Calculated properties

DFT (r2SCAN) gives Zr2HfLuN in P4/mmm, No. 123 a resistivity times mean free path, ρλ (along c) of 17.47 10⁻¹⁶ Ω m². PET-OMat-S (machine-learned potential) predicts that Pb2La4Ca2ON in I4/mmm, No. 139 has a bulk modulus of 59 GPa. PET-OMat-S (machine-learned potential) gives CdRu2Y3 in P4/mmm, No. 123 a lowest optical phonon at the zone centre (negative if imaginary) of 57.77 cm⁻¹. MACE-MPA-0 (machine-learned potential) gives GaKSiS4 in I-4, No. 82 a volume of 25.6 Å³ per atom. SCAN+rVV10 predicts that RhAlF6 in R-3 has an electron effective mass of 4.48 electron masses. PET-MAD-S 1.6+D3(BJ) (machine-learned potential) gives rock-salt cadmium sulfide (+0.5% [110] uniaxial strain) an energy relative to the unstrained cell of 0.137 meV/atom and a uniaxial stress, positive in tension of 0.466 GPa. DFT (r2SCAN) predicts that Ga2Pt3Mn in P-3m1, No. 164 (remark: not the ground state) has a lowest optical phonon at the zone centre (negative if imaginary) of 72.05 cm⁻¹. DFT-PBEsol predicts that cadmium metastannate (CdSnO3) in R3c, No. 161 has a hole mass (harmonic mean over directions) of 2.068 m_e, a shear modulus (Hill average) of 72.08 GPa, a Young's modulus (Hill average) of 188.6 GPa, an elastic constant C11 of 297.3 GPa, an elastic constant C12 of 144.4 GPa and an elastic constant C13 of 109.5 GPa. hybrid DFT (HSE06) gives VNa3O8 in I-42m, No. 121 a calculated band gap of 3.03 eV. DFT (r2SCAN) gives HfSc2Cu3Al6 in C2/m a density of states within about 0.4 eV of the Fermi level of 0.419 states/eV per atom, a highest zone-centre vibration of the computed cell of 385.4 cm⁻¹ and an energy of mixing from HfCuAl2 and ScCuAl2 in the P4/mmm structure of -4.142 meV/atom. r2SCAN+rVV10 gives ZnGeTe2 in R3m, No. 160 a density of 5.685 g/cm³, a mean distance to the nearest neighbour of 2.687 Å, a lattice constant a of 4.220 Å, a lattice constant c of 22.34 Å and a mean distance from the Te site to its first shell of neighbours of 2.717 Å. DFT-PBEsol predicts that MnMoF6 in R-3 has a magnetic moment of 0.88 μB per atom. DFT (r2SCAN) predicts that Al3MgBa in I-4m2, No. 119 (+2% [100] uniaxial strain) has a lowest optical phonon at the zone centre (negative if imaginary) of 108.3 cm⁻¹. DFT-PBEsol gives NbZnLaSrO6 in P1, No. 1 an elastic Debye temperature of 428.9 K. DFT (r2SCAN) gives TaTiHf2N in P4/mmm, No. 123 a resistivity times mean free path, ρλ (in the basal plane) of 12.00 10⁻¹⁶ Ω m², a resistivity times mean free path, ρλ (along c) of 12.80 10⁻¹⁶ Ω m², a Poisson's ratio (Hill average) of 0.262, a longitudinal speed of sound in a polycrystal of 5.094 km/s, a transverse speed of sound in a polycrystal of 2.894 km/s and an elastic Debye temperature of 376.6 K. HSE06+BSE predicts that V2YLaO8 in I-4, No. 82 (remark: doubtful) has a binding energy of the lowest direct exciton of 1.213 eV, an energy of the lowest bright exciton of 3.794 eV and a refractive index at 589 nm with excitons of 2.268. DFT-PBEsol predicts that NbV2Al3 in C2/m has a volume of 14.7 Å³ per atom. PET-OMat-S+D3(BJ) (machine-learned potential) predicts that 3R-indium monoselenide ((0001) in-plane biaxial strain of +2.4%) has a volume of 30.2 Å³ per atom. DFT (r2SCAN) predicts that tantalum pentoxide (Ta2O5) in C2/m, No. 12 (at 6 GPa) has a density of 8.039 g/cm³, a mean distance to the nearest neighbour of 1.905 Å, a shortest distance from O to its first shell of neighbours of 1.887 Å, a longest distance from O to its first shell of neighbours of 2.044 Å and a change in volume of -25.55 %. In experiments on Ta2O5 (β (orthorhombic)) at ambient pressure, the density is 8.18 g/cm³ (296 K). r2SCAN-L predicts that ZnPt3 in Cmmm, No. 65 has a density of states within about 0.2 eV of the Fermi level of 0.743 states/eV per atom and a mean Fermi velocity of 4.892 10⁵ m/s. DFT (r2SCAN) predicts that Al2InCu3 in P4/mmm, No. 123 has a volume of 14.3 Å³ per atom. EAM (force field) predicts that Al5CuTi2 in P4/mmm, No. 123 (remark: without LO-TO splitting) has a highest zone-center phonon of 298 cm⁻¹. DFT (r2SCAN) predicts that CoPdCu2N in P4/mmm (remark: doubtful: the run may have ended in a false, metastable or unconverged electronic or spin state; without LO-TO splitting) has a highest zone-center phonon of 682 cm⁻¹. HSEsol predicts that rock-salt tantalum carbide has a calculated band gap of 0.00 eV. r2SCAN+SOC predicts that Sn2ZrY in Pm, No. 6 has a volume of 25.1 Å³ per atom. DSH gives MgI2 in R-3m a calculated smallest direct gap of 5.777 eV. hybrid DFT (HSE06) gives LiNbO3-type zinc metastannate in R3c, No. 161 (+2.25% strain along the [0001] axis, no transverse cell relaxation) a calculated smallest direct gap of 2.928 eV. When unstrained ZnSnO3 (R3c) is measured, the band gap is 3.4 eV. MS0 predicts that Al2InB2As5 in Cm has an electron effective mass of 0.34 electron masses. DFT (r2SCAN) predicts that RhMoVTa in F-43m, No. 216 has a volume of 15.1 Å³ per atom. DFT (r2SCAN) gives Ga4BP4Sb in R3m (at 3 GPa) a lattice constant a of 3.783 Å, a lattice constant c of 46.99 Å, a density of 4.579 g/cm³ and a mean distance to the nearest neighbour of 2.298 Å. DFT-PBEsol gives K3Rb3TeS2Se3 in R3, No. 146 (-1.5% [1-100] uniaxial strain) an energy relative to the unstrained cell of 0.540 meV/atom and a uniaxial stress, positive in tension of -0.323 GPa. DFT (r2SCAN) predicts that CoMnB in Ima2, No. 46 has a density of states within about 0.4 eV of the Fermi level of 0.484 states/eV per atom, a spin polarisation near the Fermi level of 1.02 %, a highest zone-centre vibration of the computed cell of 587.2 cm⁻¹ and a largest spin moment on one atom of 2.902 μB.